DFT results

Crystal  Symmetry  Case  Functional  Net spin moment of the cell [μB]  Largest spin moment on one atom [μB]
BaSi$_6$N$_8$O  No. 8  aluminum replacing silicon (next to 3 N and 1 O), sublattice concentration 1/12  DFT (r2SCAN)  0.999  0.114